First-principles data

A fluorine–hafnium defect pair (F_O–Hf_Zr) in monoclinic ZrO2 was studied in HSE06, where its μ_spin(q = +1) equals 0 μB and its μ_spin(q = 0) equals 1 μB.
Within r²SCAN+rVV10, a (100)-oriented surface of C7H3NO4Pb (P2_1/c, monoclinic) (terminated by a half layer of H, with H beneath) is found to have a Δz of surface H (positive away from the slab center) of -0.10 angstrom.
The (110) surface of NiPt8 (I4/mmm) (ending in 3 Pt over NiPt2) was studied in r²SCAN, where its electron work function equals 5.62 eV.
Migration of the lithium vacancy in rock salt LiI (singly negative) was studied in HSE06, where its single-hop diffusion barrier at the shortest hop distance of 4.26 Å equals 0.21 eV.
BaGeS3 (P2_1/c, monoclinic) was studied in r²SCAN+rVV10, where its distance between the nearest germanium and sulfur atoms equals 2.17 angstrom and its distance between the nearest barium and sulfur atoms equals 3.11 angstrom.
A silver vacancy (V_Ag) in Ag3AsS4 (Pmn2_1, orthorhombic) (4b position, fractional coordinates 0.23, 0.31, 0.46, optimal growth conditions for forming the defect) was studied in r²SCAN with HSE06 band edges, where its midgap formation energy equals 0.42 eV.
A random alloy of Nb1.5V0.5CAs (P63/mmc) was studied in r²SCAN, where its V/N equals 13.8 A^3/atom.
A (110)-oriented surface of La(CN2)F (Cmcm, orthorhombic) (F-terminated, with La beneath) was studied in r²SCAN, where its mean of the two principal surface stresses (tension positive) equals 1.1 N/m.